Simulation summary

Calculations on a neutral Nb vacancy (next to 6 Nb, 5 Si and 4 Ti) in Ti5Nb5Si6 [Cm] (48-atom cell) with MGGAC yield an average DOS within approximately ±0.4 eV of the Fermi level of 0.678 states/eV per atom.
With r2SCAN meta-GGA, we obtain for the (110) surface of Ca5ZnIn4 [P4/mmm] (10.7 Å thick film) (remark: doubtful: the cells may differ in a second way, such as a distortion that only some of them made, so their differences needn't come from the stated change) an average DOS within approximately ±0.2 eV of the Fermi level of 0.514 states/eV per atom.
With r2SCAN meta-GGA, we obtain for Ca_Ag in L12 Pt3Ag (1/8 substitution) an a-axis lattice constant of 3.981 Å, a mean distance between the dopant and its 12 nearest neighbours of 2.840 Å and a change in cell volume per atom of 0.997 %.
With r2SCAN meta-GGA, we obtain for the (100) surface of Y2Co2Ga [Cmmm] (5.6 Å thick film) (remark: doubtful) a work function φ of 3.52 eV.